At the LAK on r2SCAN geometries level, an In atom (neighbours O at 2.10, 2.13, 2.16, 2.21, 2.23 and 2.36 Å; nearest metal Ga at 3.03 Å; 4.51 Å from the defect) at an O vacancy holding one H (charge 0; as H on metal; the missing O was bonded to 2 Ga and 1 Zn; nearest metals Zn at 2.1 Å, In at 2.1 Å, In at 2.5 Å, Ga at 3.2 Å and Ga at 3.6 Å) in In-Ga-Zn oxide (amorphous, 2:3:1 metal atomic ratio) (remark: not checked against measurements; a learned potential made the glass; the isotropic part lacks core polarization; this form is never the stable one in HSE06) shows a ¹¹⁵In Fermi contact hyperfine coupling of 74.6 MHz, a ¹¹⁵In HFCC (smallest-magnitude principal component) of 72.9 MHz, a ¹¹⁵In hyperfine coupling tensor principal component (intermediate in magnitude) of 73.5 MHz and a largest-magnitude eigenvalue of the In-115 hyperfine matrix of 77.5 MHz.

At the RPBE level, C diffusion along the coincidence interface of Rh(111) with Al-terminated α-Al2O3(0001) (3:1 heterointerface supercell, azimuthal angle 30°, misfit strain of -2.2% and -2.2% accommodated in Al2O3) (remark: the same calculation in r2SCAN missed its lab check; an idealized interface; the cell's two interfaces act on each other across the thin layer) shows a C interstitial migration barrier along [-101] of 1.22 eV and a C interstitial migration barrier along [1-21] of 1.22 eV.

At the LDA level, wurtzite Al0.67Sc0.33N co-doped with Mg (4.17% of cation sites) and Si (4.17% of cation sites) (relaxed lattice parameters and positions (zero stress), one Al28Sc16Si2Mg2N48 SQS, no configurational averaging) (remark: the same calculation in r2SCAN+rVV10 missed its lab check) shows a high-frequency relative permittivity ε_∞ perpendicular to c of 5.36 and an ε_∞,∥ of 5.66.

At the r2SCAN on r2SCAN+rVV10 geometries level, a surface O atom (bonded to H and Si, and to Al of the adsorbate; 0.1 Å below the adsorbate-free surface's top heavy atom) beside the adsorbed product of the step O-AlMe2* + H2O → O-AlMe(OH)* + CH4 (earlier: AlMe3 monomer binds at O-H and loses Me as CH4) on OH-terminated α-cristobalite SiO2(101) bearing 4.9 single Si–OH groups per square nanometer (0.61 nm⁻² coverage) (remark: the product may have lower forms) shows an O Bader charge (ground state) of -1.52 e and a final-state Bader charge of O, including the core-hole charge of -1.06 e.

According to RPBE//rev-vdW-DF2, MoF* + H* -> Mo* + HF* on molybdenum(111) (remark: the saddle is only one stage's, and another may be higher; DFT didn't follow the whole path) has an E_TS − E_IS, with the reactants adsorbed separately as the initial state of 1.87 eV.

According to one-shot HSE06 on r2SCAN+rVV10 orbitals and geometries, a free-standing (110) slab of tetragonal (P42/nmc) HfO2 with 8 cation layers (indexed with a = 3.6 Å, b = 3.6 Å, c = 5.2 Å, coverage of 2 H2O per 26 Å² on each surface) (remark: not checked against measurements; it may have no barrier to the lower form; sensitive to the arrangement of H; only metastable; the k-mesh can miss a band edge) has an electron affinity measured from the bulk E_C to the mean of the two surface vacuum levels of 0.32 eV.

According to r2SCAN, the Cl_O defect in a-In-Zn-O (In/Zn = 1/2) (charge -1, as a chloride ion, with two electrons trapped near it, with Cl bonded to Zn at 2.37 Å, In at 2.60 Å, In at 2.67 Å, Zn at 2.75 Å) (remark: a learned potential made the glass; in a larger cell the conduction band may take its electrons) has a largest harmonic vibrational wavenumber with only the defect atoms free to move of 289 cm^-1 and a q_Bader of that Cl of -0.67 e.

According to ωB97M-V/SMD//B3LYP-D4, the second transition state in the aqueous cleavage of the Si-Si bond of SiH2(OH)-Si(OH)3 (a cluster model of silicon) by F⁻ (3 further explicit waters, etchant at 1 mol/L, associative path; at this point: Si-Si breaks) has a WBI of the Si–Si bond to the leaving group of 0.24, a partial charge on the central Si from IAO population analysis of 1.36 e and an IAO partial charge of the leaving silicon atom of 0.91 e.

At the ωB97M-V//ωB97X-D3(BJ) level, electron-impact ion-pair formation from gas-phase Pt(CO)2(PF3) yielding Pt(CO)2⁺ and PF3⁻ (remark: not checked against measurements) shows a thermochemical threshold at 0 K of 10.12 eV.

At the r2SCAN level, an O atom (bonded to 2 In and 1 Ga; 3.96 Å from the defect) at interstitial H (charge -1; as H on metal; nearest metals In at 1.9 Å, In at 1.9 Å, In at 2.9 Å, Zn at 3.3 Å and Ga at 3.4 Å) in In-Ga-Zn oxide (amorphous, 2:1:1 metal atomic ratio) (remark: not checked against measurements; a learned potential made the glass; usually not the lowest form at this charge; without the cell's charged background, about 0.2 eV higher per unit of positive charge; with the core hole its sign may differ) shows an initial-state O 1s binding energy relative to the average for oxygen in the defect-free film of 0.00 eV and an initial-state contribution to the O 1s binding energy shift, referenced to the same atom with no defect present of 0.22 eV.

At the r2SCAN+rVV10 on rescaled r2SCAN geometries level, a Br interstitial defect in W (space group Im-3m, no. 229) (lowest-energy site, Br coordinated by 5 W, host W pushed off lattice sites, relative to Br2 gas) (remark: not checked against measurements; the small cell strains the interstitial, raising its energy) shows a dissolution energy neglecting zero-point vibrations of 11.40 eV and an energy of dissolution (r2SCAN ZPVE included) of 11.44 eV.

At the r2SCAN level, an O atom (bonded to 2 Ga and 1 Zn; 3.54 Å from the defect) at an O vacancy (charge 0; the missing O was bonded to 1 In and 3 Zn; nearest metals Zn at 1.6 Å, Zn at 1.8 Å, In at 1.9 Å, Zn at 2.5 Å and Ga at 3.3 Å) in amorphous InGaZnO4 (remark: such values missed their lab check; a learned potential made the glass) shows a ¹⁷O quadrupole coupling constant (C_Q) of 4.89 MHz and an EFG tensor asymmetry of 0.04.